## MoReS4 (space group P-6m2)
PBE+D3(BJ) results
cell length a: 3.142 Å
c-axis lattice parameter: 11.94 Å
calculated density: 6.676 g/cm³
average nearest-neighbor distance: 2.398 Å

## C3GeSn4 (space group P3m1)
rev-vdW-DF2 results
cell length a: 3.719 Å
c-axis lattice parameter: 12.71 Å
calculated density: 6.364 g/cm³
average nearest-neighbor distance: 2.259 Å
minimum distance from Ge to its nearest neighbors: 2.543 Å
longest Ge bond length in the first coordination shell: 2.672 Å

## CN2Nb2Ta (space group Imm2)
DFT (PBE) results
cell length a: 3.129 Å
b lattice parameter: 4.406 Å
c-axis lattice parameter: 9.618 Å
calculated density: 10.19 g/cm³
average nearest-neighbor distance: 2.176 Å
minimum distance from N to its nearest neighbors: 2.208 Å

## Ni2Ge (space group P63/mmc), +1% uniaxial strain along [0001]
DFT (PBEsol) results
cell length a: 3.968 Å
c-axis lattice parameter: 5.067 Å
calculated density: 9.136 g/cm³
average nearest-neighbor distance: 2.372 Å
minimum distance from Ni to its nearest neighbors: 2.291 Å
longest Ni bond length in the first coordination shell: 2.618 Å
measured: unstrained Ni2Ge (NiAs type, P63/mmc): a = 3.96 Å